Computed values

We ran r2SCAN meta-GGA on an O atom (bonded to 1 In and 2 Ga; to 2 Ga without the defect; 3.26 Å from the defect) at an O vacancy holding one H (charge +1; as H on metal; the missing O was bonded to 1 In, 2 Ga and 1 Zn; nearest metals Ga at 1.8 Å, Zn at 2.2 Å, In at 2.4 Å, Ga at 3.1 Å and Zn at 3.5 Å) in amorphous In-Ga-Zn-O (In:Ga:Zn = 2:3:1) (remark: such values missed their lab check; a learned potential made the glass; includes a lasting rearrangement of the glass; the sign means little, as η is near 1) and found that its NQCC C_Q for ¹⁷O is 4.20 MHz and its EFG asymmetry parameter η is 0.98.

We ran rev-vdW-DF2 on the band of the antisymmetric C-H stretch of CH3 bonded to Ge (2 modes per cell) at the reacting site after the step GeH3CH3(g) → GeH2CH3* + H* (at the two atoms of one dimer (bare Si and bare Si)) on Si(001)-2×1 surface without adsorbates (computational cell 2.4 nm² in area) (remark: the product may have lower forms) and found that its intensity-weighted harmonic frequency ΣI_iω_i/ΣI_i is 3032 cm-1.

When polar orthorhombic (Pca21) ZrO2 ((011) film at -3% biaxial strain, uniform polarization reversal with oxygen crossing the cation planes, through Pbcm) is calculated with DFT (PBEsol) (remark: the same calculation in r2SCAN+rVV10 missed its lab check; real films switch at far lower fields), the intrinsic Ec from the steepest slope of the path (forward) is 13.7 MV/cm and the backward-switching intrinsic Ec, from the steepest gradient of the energy–polarization path is 13.6 MV/cm.

When the removal of one surface atom as AsCl3(g) on surface formed by adsorbing HCl on bare GaAs(110) at an areal density of 4.4 nm⁻² (periodic surface cell, 1.35 nm² in area) is calculated with HSE06//r²SCAN+rVV10 (remark: not checked against measurements; an upper bound), the energy required for removal at the least strongly held site found, any ligands being taken from the surface is 5.38 eV.